DFT results

Task: estimate the r²SCAN+rVV10 result for a freestanding Hf0.5Zr0.5O2 membrane with (111) faces and 4 cation layers, derived from the polar oIII polymorph (Pca2_1) (polar axis c, Hf and Zr in alternate planes, bare) (remark: not checked against measurements; the k-mesh can miss a band edge).
Answer: electron affinity (from the bulk band edge, polarization's positive face) 2.00 eV and electron affinity (from the bulk band edge, polarization's negative face) 3.50 eV